{"compound": "corundum (Al2O3)", "system": "Ga replacing Al next to a vacant Al site, charge 0, spin 3/2, about C1 symmetry, nucleus: O with 4 Al at 1.86 to 2.07 Å, 5.56 Å from the atom with the most spin", "method": "DFT-HSE06", "remark": "a state with opposed spins is lower; the ground state is unsure", "atomic p spin population ρp (PAW sphere) [electrons]": 0.130}
{"compound": "baddeleyite-type HfO2", "system": "In replacing Hf next to N replacing O, charge -1, spin 1/2, on the O site with 3 Hf at a mean 2.08 Å, about C1 symmetry, nucleus: O with 4 Hf at 2.13 to 2.25 Å, 2.94 Å from the atom with the most spin", "method": "DFT-HSE06", "remark": "this charge is never the stable one", "atomic p spin population ρp (PAW sphere) [electrons]": 0.011}
{"compound": "BN", "space_group": "F-43m", "system": "antisite N on the B sublattice, charge +1, spin 1/2, about C3v symmetry, nucleus: N with 3 N at 1.46 Å, part of the defect, 2.03 Å from the atom with the most spin", "method": "DFT-HSE06", "atomic p spin population ρp (PAW sphere) [electrons]": 0.231}
{"compound": "wurtzite AlN", "system": "Hf replacing Al, charge 0, spin 1/2, about Cs symmetry, nucleus: N with 4 Al at 1.87 to 1.90 Å, 3.55 Å from the atom with the most spin", "method": "DFT-HSE06", "atomic p spin population ρp (PAW sphere) [electrons]": 0.020}